Simulation summary

Within PET-OMat-S (machine-learned potential), TaNb in Cmmm is found to have a K0 of 176 GPa.

Fe4CoPd2Ni in R3m was studied in LDA, where its enthalpy of formation equals 0.2 eV atom⁻¹.

Within MS2, Cr3SnN in R-3m ((11-20)-plane biaxial strain: -3%, cell clamped out of plane) is found to have an electronic density of states near the Fermi level (within about 0.4 eV) of 0.729 states/eV per atom and a maximum local spin moment of 1.603 μB.

SrAl2SnO6 in I-42m was studied in PBEsol, where its hole effective mass (harmonic mean over directions) equals 1.153 mₑ.

Al2B2As3P in P-6m2 was studied in LDA, where its electronic density of states near the Fermi level (within about 0.2 eV) equals 0.406 states/eV per atom.

When BeSe (sphalerite, F-43m) is measured, the density is 4.315 g/cm³. Within PBE, wurtzite beryllium selenide is found to have a lattice parameter along the a axis of 3.650 angstrom, a unit-cell parameter c of 6.019 angstrom, a calculated density of 4.206 g/cm^3, a mean nearest-neighbour distance of 2.240 angstrom and a shortest interatomic distance involving Be of 2.240 angstrom.

Within GFN1-xTB (tight binding), Al3P2As in P3m1 is found to have a K0 of 69 GPa.

Experimentally, HfO2 (P21/c) has a band gap of 5.7 eV (monoclinic). m-hafnium(IV) oxide was studied in HSE06+D3(BJ)-ATM, where its calculated E_gap equals 5.6 eV.

Ga8Se5S3 in Cm (biaxial ε∥ = -1.2%, (100) plane) was studied in r2SCAN+D3(BJ), where its elastic strain energy equals 2.998 meV/atom and its mean in-plane stress σ∥ (positive = tensile) equals -1.667 GPa.

Al2PAs in R3m (biaxial ε∥ = +1.5%, (0001) plane) was studied in MACE-MPA-0 (machine-learned potential), where its elastic strain energy equals 5.403 meV/atom and its mean in-plane stress σ∥ (positive = tensile) equals 2.593 GPa.

Zr2SiN4 in Pm was studied in revTPSS, where its CBM effective mass equals 0.94 mₑ.

CdHgSeTe in R3m was studied in PBEsol, where its enthalpy of formation equals -0.3 eV atom⁻¹.

Within WC, MgCdTe2 in P3m1 is found to have a calculated E_gap of 1.3 eV.

Experiment gives unstrained ZnO (zinc blende, F-43m) a band gap of 3.27 eV. zinc monoxide in F-43m (sheared by +1.8% between the [001] and [110] axes) was studied in r2SCAN, where its calculated E_gap equals 1.1 eV.

Within LDA, Cu2NBr in C2 (constrained to the Cu2NCl lattice) is found to have a mean nearest-neighbour distance of 1.986 angstrom and a mean bond length between the Br site and its 4 nearest neighbours of 2.431 angstrom.

TiZrN2 in P-6m2 (constrained to the HfZrN2 lattice) was studied in PBEsol, where its net spin moment equals 0.1 Bohr magnetons per atom.

Within MACE-MPA-0 (machine-learned potential), Pb2SbTaO6 in P4/mmm (remark: without LO-TO splitting) is found to have a top zone-centre optical mode of 672 1/cm.

A sheet of PbMnCl2I2 was studied in revPBE, where its hole effective mass (harmonic mean over directions) equals 1.998 mₑ and its maximum local spin moment equals 4.330 μB.

Within HSEsol, a sheet of TiSe2 is found to have a calculated minimum direct band gap of 1.579 eV.

TiReS3Se in P3m1 was studied in PBE+D3(BJ), where its calculated density equals 6.286 g/cm^3, its mean nearest-neighbour distance equals 2.425 angstrom, its lattice parameter along the a axis equals 3.279 angstrom, its unit-cell parameter c equals 11.61 angstrom and its mean bond length between the Ti site and its 6 nearest neighbours equals 2.420 angstrom.

TiPt3Al8 in C222 was studied in LDA, where its electronic density of states near the Fermi level (within about 0.4 eV) equals 0.484 states/eV per atom.

Within r2SCAN, TaW2Mo3C6 in P3m1 ((0001)-plane biaxial strain: +1.5%, cell clamped out of plane) is found to have an electronic density of states near the Fermi level (within about 0.4 eV) of 0.280 states/eV per atom and a mean in-plane stress σ∥ (positive = tensile) of 12.13 GPa.

MgTe in F-43m was studied in PBEsol, where its K0 equals 37 GPa.

Within PBEsol, a 2D sheet of W2S3Se (biaxial strain ε∥ = +1.5%) is found to have an elastic strain energy of 6.645 meV/atom and a mean in-plane 2D stress (positive = tensile) of 2.505 N/m.

TaNbC2 in P-6 (under 10 GPa) was studied in AM05, where its average volume per atom equals 12 Å^3/atom.

Sr2Ti2Sb2OF2 in I4/mmm was studied in SevenNet-0 (machine-learned potential), where its average volume per atom equals 20 Å^3/atom.

Within PBEsol, hexagonal YAlO3 in P63/mmc is found to have a calculated minimum direct band gap of 3.929 eV.

Ir2NiAgAl8 in C222 was studied in r2SCAN (remark: doubtful: it includes the strain energy of another functional's geometry), where its enthalpy of formation equals -0.4 eV atom⁻¹.

OsAl2 in I4/mmm (-0.8% biaxial strain in the (001) plane) was studied in HSE06+D3(BJ)+SOC, where its calculated minimum direct band gap equals 2.006 eV.

dipotassium ditelluride in P-62m was studied in HSE06@PBE, where its calculated minimum direct band gap equals 1.768 eV.

In the lab, unstrained GaP (F-43m) shows a smallest direct gap of 2.77 eV (298 K, spectroscopic ellipsometry). Within PBE0, zinc blende gallium monophosphide in F-43m (constrained to the AlP lattice) is found to have a calculated minimum direct band gap of 3.074 eV.

Within PBE, VNbO4 in Cmmm (under 4 GPa) is found to have a net spin moment of 0.3 Bohr magnetons per atom.